## a bilayer of ZrSSe (S-Zr-Se from the bottom) on ZrS2 sliding from AbC AbC to AbC BcA stacking, sites lettered from the bottom, anions in capitals, strained to a common lattice
optB86b-vdW results
remark: not checked against measurements
unit cell length a: 3.680 angstrom
change in the electrostatic potential discontinuity, top-side minus bottom-side vacuum: -6.3 mV
2D switchable OOP polarization (half the absolute change in dipole moment per area): 0.028 pC/m

## bilayer of WSiGeN4 (N-Si-N-W-N-Ge-N from the bottom) on WSi2N4 sliding from AbBcBbA BcCaCcB to AbBcBbA CaAbAaC stacking, stacking sequence read from the bottom up, capital letters denote anions, lattice-matched by strain
rev-vdW-DF2 results
remark: not checked against measurements
unit cell length a: 2.933 angstrom
change in the electrostatic potential discontinuity, top-side minus bottom-side vacuum: -303.7 mV
2D switchable OOP polarization (half the absolute change in dipole moment per area): 1.345 pC/m
peak interlayer shear stress (out of AbBcBbA BcCaCcB stacking): 493 MPa

## a parallel bilayer of H-WTe2 on GaS sliding from AbbA BcB to AbbA CaC stacking, sites lettered from the bottom, anions in capitals, strained to a common lattice
optB86b-vdW results
remark: not checked against measurements
unit cell length a: 3.559 angstrom
change in the electrostatic potential discontinuity, top-side minus bottom-side vacuum: 64.4 mV
2D switchable OOP polarization (half the absolute change in dipole moment per area): 0.285 pC/m

## bilayer GaSe (parallel, AbbA BccB → AbbA CaaC sliding), under -2% biaxial strain, stacking listed bottom to top, anions in uppercase
optB86b-vdW results
remark: not checked against measurements
lattice parameter fixed to that of the isolated monolayer at the same strain: 3.698 angstrom
change in the electrostatic potential discontinuity, top-side minus bottom-side vacuum: 47.3 mV
2D switchable OOP polarization (half the absolute change in dipole moment per area): 0.210 pC/m
2D elastic tensor component C11 of one layer: 85.0 N/m
2D elastic tensor component C12 of one layer: 22.2 N/m

## bilayer of HfSSe (S-Hf-Se from the bottom) on GaSe sliding from AbbA BcA to AbbA CaB stacking, stacking sequence read from the bottom up, capital letters denote anions, lattice-matched by strain
r2SCAN+rVV10 results
remark: not checked against measurements
unit cell length a: 3.720 angstrom
GaSe layer strain (biaxial): -0.84 %
ε_biax of the HfSSe (S-Hf-Se from the bottom) layer: 0.89 %
size of the electrostatic potential jump across an isolated HfSSe layer strained to this lattice: 0.071 V
change in the electrostatic potential discontinuity, top-side minus bottom-side vacuum: 29.9 mV
2D switchable OOP polarization (half the absolute change in dipole moment per area): 0.133 pC/m

## 6-layer WS2 multilayer stacked AbA BcB CaC AbA BcB AbA from the bottom up, stacking written from the bottom layer up, anion sites capitalized
rev-vdW-DF2 results
remark: not checked against measurements
lattice parameter fixed to that of the isolated monolayer: 3.170 angstrom
change in electrostatic potential from the bottom vacuum to the top vacuum: -183.2 mV
out-of-plane polarization P_2D (positive upward): -1.622 pC/m

## antiparallel two-layer stack whose upper MgCl2 layer glides over the lower ZrS2 layer from AbC AcB to AbC BaC stacking order, stacking sequence read from the bottom up, capital letters denote anions, lattice-matched by strain
LDA results
remark: not checked against measurements
unit cell length a: 3.590 angstrom
change in the electrostatic potential discontinuity, top-side minus bottom-side vacuum: -34.1 mV
2D switchable OOP polarization (half the absolute change in dipole moment per area): 0.151 pC/m
sliding energy barrier from AbC AcB stacking: 16.90 meV per unit cell
energy barrier per unit area for interlayer sliding away from AbC AcB stacking: 1.514 meV Å⁻²
sliding energy barrier from AbC BaC stacking: 4.67 meV per unit cell

## α-In2Se3-type monolayer of GaInTe3 (Te-Ga-Te-In-Te from the bottom), optimized from a polar initial structure, lower metal tetrahedrally and upper metal octahedrally coordinated
r2SCAN+rVV10 results
unit cell length a: 4.225 angstrom